[PBE+SOC] WC-type niobium nitride: DOS near EF (about ±0.2 eV) = 0.117 states/eV per atom
[vdW-DF-C09] B20 cobalt monosilicide, Al atom occupying a Si lattice site, 1 out of 16: calculated energy separation between the highest filled and lowest empty states = 0.000 eV